Within GGA-PBE, orthorhombic zinc germanium nitride (space group Pna2$_{1}$) (+2% (001) biaxial strain) is found to have an electron effective mass of 0.15 electron masses.

MnNiF$_{4}$ (space group Cmmm) was studied in LDA+U (remark: not the ground state), where its electron effective mass equals 1.76 electron masses.